DFT results

low-density a-InGaZnO4 (ρ = 4.75 g/cm³), O atom (bonded to 1 In, 2 Ga and 1 Zn at 1.89 to 2.27 Å), undefected host, quenched structure no. 3 by LAK on r2SCAN geometries (remark: such values missed their lab check; a learned potential made the glass) → ¹⁷O quadrupole coupling constant (C_Q) -3.18 MHz